DFT results

compound	symmetry	functional	result
BiInNi2Hf2	I-42d, No. 122	r2SCAN	calculated minimum direct band gap 0.41 eV; calculated band gap in the presence of spin-orbit coupling 0.36 eV
MnCoTl2Cl6	P-1, No. 2	HSE06	calculated minimum direct band gap 4.04 eV; calculated band gap in the presence of spin-orbit coupling 3.96 eV
Al2CdSiO6	C2/c, No. 15	HSE06	calculated minimum direct band gap 4.48 eV; calculated band gap in the presence of spin-orbit coupling 4.45 eV
OsK2Cs3O6	C2/m, No. 12	HSE06	calculated minimum direct band gap 1.08 eV
CdCa3F8	Pm-3m, No. 221	HSE06	calculated minimum direct band gap 7.52 eV; calculated band gap in the presence of spin-orbit coupling 7.32 eV
ZnPdCl6	P-31c	HSE06	calculated minimum direct band gap 2.68 eV; calculated band gap in the presence of spin-orbit coupling 2.66 eV
OsTl3Rb2O6	C2/m, No. 12	HSE06	calculated minimum direct band gap 0.34 eV
Ra2Ag5CmS6	C2/m, No. 12	r2SCAN	calculated minimum direct band gap 1.71 eV
BaP	Pbca, No. 61	HSE06	calculated minimum direct band gap 1.32 eV; calculated band gap in the presence of spin-orbit coupling 1.20 eV
ZrY2Se5	Pnma, No. 62	HSE06	calculated minimum direct band gap 1.63 eV; calculated band gap in the presence of spin-orbit coupling 1.55 eV
ZnAgPO4	P2_1, No. 4	HSE06	calculated minimum direct band gap 3.94 eV; calculated band gap in the presence of spin-orbit coupling 3.83 eV
Ba8P5I	I-4, No. 82	HSE06	calculated minimum direct band gap 1.77 eV; calculated band gap in the presence of spin-orbit coupling 1.75 eV; calculated lowest direct energy gap with spin–orbit effects 1.75 eV